First-principles data

KMg4P3 (R-3m, rhombohedral)
functional: DFT (r2SCAN)
average volume per atom: 23 Å^3/atom